- diamond cubic Si (space group Fd-3m), In on Si's site, net spin 1 μB at charge 0 and 0 μB at charge -1: HISS (remark: such values missed their lab check) vertical emission energy if radiative (electron capture at charge 0) 1.04 eV, vertical photoionization energy (hole release from charge 0) 0.38 eV
- a bilayer of H-WSTe (S-W-Te from the bottom) on MoSe2 midway between AbA BcB and AbA CaC stacking, sites lettered from the bottom, anions in capitals, strained to a common lattice: rev-vdW-DF2 (remark: not checked against measurements; sensitive to the choice of valence shells) energy relative to AbA BcB stacking 21.72 meV per unit cell, interlayer spacing between the facing atomic planes 3.165 Å
- In-Ga-Zn oxide (amorphous, 3:1:2 metal atomic ratio), O atom (bonded to 3 In and 1 Zn at 2.03 to 2.55 Å), non-defective cell, melt-quench realization 1: LAK on r2SCAN geometries (remark: such values missed their lab check; a learned potential made the glass) quadrupole coupling C_Q of ¹⁷O 1.51 MHz
- Al in place of Hf paired with a vacancy of O at the 180° domain wall on (100) in polar orthorhombic (Pca21) HfO2, with the tetragonal pattern reversed and the polar layers in register, charge +1, defect at (0, 0, 0) and (0.25, -0.25, 0.25) of the non-polar parent's cell, 3-fold O site, one defect per 51 Å² of wall, wall moving with oxygen crossing the cation plane: PBEsol on r2SCAN+rVV10 geometries (remark: not checked against measurements) barrier for the same area of wall without the defect 0.103 eV
- monoclinic hafnium oxide (space group P2_1/c), (Ti_Hf + Vac_O) complex, charge -1, spin 1/2, on the O site with 3 Hf at a mean 2.08 Å, about C1 symmetry, nucleus: O with 2 Hf at 2.02 to 2.09 Å and 1 Ti at 2.04 Å, 2.04 Å from the atom with the most spin: r2SCAN on HSE06 geometries net spin on the atom (in its Voronoi cell) 0.010 electrons
- amorphous InGaZnO4, O atom (bonded to 1 In and 3 Zn at 1.94 to 2.20 Å), defect-free, quenched sample 5: r2SCAN with semicore states (remark: such values missed their lab check; a learned potential made the glass) quadrupole coupling C_Q of ¹⁷O 3.45 MHz
- hydrogen interstitial close to the amorphous HfO2/amorphous Al2O3 interface, depth of 1.9 Å in amorphous Al2O3 from interface 2, 1 O neighbor(s) in charge state +1, 2 Hf neighbor(s) in charge state -1: DFT (r2SCAN) (remark: one site in one model; a metastable level in HSE06; the H stays a proton, with its electrons on the stack's own atoms; the same calculation in HSE06 missed its lab check) transition level above valence band of amorphous HfO2 (+1/0) 3.64 eV
- dissociation of gaseous BH(AsH3) into BH and AsH3: r2SCAN-D4//ωB97X-D3(BJ) (remark: not checked against measurements; a ground state's spin is unsure; a species has a lower, rearranged form; the neutral has a lower form) bond dissociation energy at 0 K 1.04 eV